Simulation summary

Within r²SCAN+rVV10, BaCaF [P4/nmm] is found to have a Ba 5d partial density of states at the Fermi level per eV per Ba atom of 0.52, a Ca 3d partial density of states at the Fermi level per eV per Ca atom of 0.15 and a F 2p partial density of states at the Fermi level per eV per F atom of 0.006.